{"compound": "CsRbSn2O3 (cesium rubidium tin oxide)", "space_group": "#5", "system": "on the lattice of CsKSn2O3", "method": "LDA", "calculated direct gap Eg,dir [eV]": 1.318}
{"compound": "MgZnTe2 (magnesium zinc telluride)", "space_group": "#115", "method": "HSE06", "calculated Eg [eV]": 2.49}
{"compound": "CuInSnTe3Se", "space_group": "P1", "method": "WC", "volume per atom [Å^3/atom]": 30.5}
{"compound": "InAl7N5As3", "space_group": "Pm", "method": "LDA", "calculated Eg [eV]": 0.00}
{"compound": "Y-Rh-Ag-Zn compound YRhAgZn", "space_group": "#216", "method": "r²SCAN", "volume per atom [Å^3/atom]": 18.0}
{"compound": "InAl3P4 (indium aluminum phosphide)", "space_group": "#156", "method": "HSE06", "wavenumber of the lowest-lying optical phonon at the Brillouin zone centre (negative if imaginary) [1/cm]": 61.72}
{"compound": "In3Al2NP4", "space_group": "#44", "method": "r²SCAN", "harmonic mean of the directional hole effective masses [mₑ]": 0.407}
{"compound": "PtIrAl2", "space_group": "Fm-3m", "method": "PBEsol", "remark": "without LO-TO splitting", "highest-frequency Γ mode without LO–TO splitting [1/cm]": 324}
{"compound": "Ba2ZnCd3Ge4 (barium zinc cadmium germanide)", "space_group": "#21", "method": "PET-MAD-S 1.6 (machine-learned potential)", "remark": "without LO-TO splitting", "highest-frequency Γ mode without LO–TO splitting [1/cm]": 200}
{"compound": "ScHfW4", "space_group": "F-43m", "method": "PBEsol", "compression modulus [GPa]": 216}
{"compound": "SiS2", "space_group": "#154", "system": "at 4.5 GPa", "method": "LDA", "calculated Eg [eV]": 1.67}
{"compound": "AsP5", "space_group": "#8", "method": "HSE06+D3(BJ)", "calculated direct gap Eg,dir [eV]": 0.741}